First-principles data

compound & symmetry & case & theory & result \\
\hline
NbVO4 & I41md & - & GGA-PBEsol & ΔE$_f$ -2.57 eV per atom \\
zinc-blende FeN (110) surface & - & t$_{film}$ = 7.5 Å & GGA-PBE & work function φ 5.07 eV \\